[MACE-MPA-0 (machine-learned potential)] Rh2CoNiAl4 (No. 123): volume = 13 Å³ per atom
[rev-vdW-DF2] tetragonal CHN, at 3 gigapascals: volume = 10 Å³ per atom
[PET-OMat-S (machine-learned potential)] Zr2BC (No. 63): lowest optical phonon at the zone centre (negative if imaginary) = 110.7 cm⁻¹
[DFT (LDA)] krypton (Kr) (No. 225) (remark: doubtful): hole mass (harmonic mean over directions) = 1.360 m_e
[DFT-PBEsol] Sr3In2O5Se (No. 123): density = 5.699 g/cm³, mean distance to the nearest neighbour = 2.363 Å, lattice constant a = 4.150 Å, lattice constant c = 11.02 Å, mean distance from the Sr site to its first shell of neighbours = 2.848 Å
[SevenNet-l3i5 (machine-learned potential)] PbFe2F6 (No. 162) (remark: doubtful: it relaxed to a cell whose proportions differ from the given one's by over 8%; without LO-TO splitting): highest zone-center phonon frequency = 375 cm⁻¹
[rVV10] phosphorus pentachloride (PCl5) (No. 14): formation energy = -0.7 eV per atom [experimental value: PCl5 (P4/n): formation enthalpy -0.7661 eV/atom (298 K)]
[DFT-HSE06] ilmenite-type magnesium metasilicate, biaxially strained by -1.5% in the (11-20) plane: calculated smallest direct gap = 8.502 eV, median energy of the optical transitions = 15.87 eV, energy relative to the unstrained cell = 5.944 meV/atom, mean in-plane stress, positive in tension = -7.045 GPa [experimental value: unstrained MgSiO3 (enstatite, Pbca): band gap 8.8 eV (300 K, normal-incidence specular reflectance)]